Calculated properties

| Crystal | Case | Method | Remark | Total energy referenced to the polar state [meV per 5-atom cell] |
|---|---|---|---|---|
| α-In2Se3-like monolayer Al2O3 | in a form with sixfold metals and the middle anion centred (AbCaB), on its own relaxed lattice | PBEsol | not checked against measurements | -112.96 |
| an α-In2Se3-type monolayer of In2SSe2 (S-In-Se-In-Se from the bottom) | the polar form is the one with its fourfold metal below, in a form with sixfold metals and the middle anion centred (AbCaB), on the polar form's lattice | PBEsol | not checked against measurements | 7.21 |